| Formula | Symmetry | Functional | Calculated gap between filled and empty levels [eV] |
|---|---|---|---|
| gallium iron selenide Ga15FeSe16 | P3m1 | optB88-vdW | 0.000 |